Computed values

With RPBE, we obtain for the B atom at the [1$\bar{2}$10]-axis symmetric tilt grain boundary on the (10$\bar{1}$1) plane of hcp Ru (area per solute atom of 0.66 nm²) (remark: the same calculation in r2SCAN missed its lab check) a solute trapping energy at the most stable trap site relative to an interstitial site in bulk Ru, negative if trapped of -0.46 eV.